Computed values

LDA on r2SCAN+rVV10 geometries run on free-standing HfO2 slab (parent phase: tetragonal P42/nmc, orientation: (101), cation layers: 6), indexed on a 3.6 × 3.6 × 5.2 Å cell, bare, doped with 1 Ce for Hf per 45 Å² cell, dopants in the second cation layer (remark: the same calculation in r2SCAN+rVV10 missed its lab check; the doped film is only metastable) finished: segregation energy from the film's middle (negative if favorable) = -0.021 eV per Ce